Computed values

[r2SCAN+rVV10] NaAlTe₂ (Pna2₁): mean refractive index change per unit pressure = 113.60 10⁻³ per GPa, highest photoelastic stress coefficient = 74.1 per TPa, highest AO figure of merit for longitudinal acoustic waves = 121.06 10⁻¹⁵ s³/kg, highest value of the Brillouin figure n⁷p²/(ρv) = 1493.8 10⁻⁹ m² s/kg
[r2SCAN+rVV10] caesium dibromochloride (CsBr₂Cl) (Pnma): mean refractive index change per unit pressure = 60.71 10⁻³ per GPa, highest photoelastic stress coefficient = 155.7 per TPa, highest AO figure of merit for longitudinal acoustic waves = 191.26 10⁻¹⁵ s³/kg, highest value of the Brillouin figure n⁷p²/(ρv) = 2010.4 10⁻⁹ m² s/kg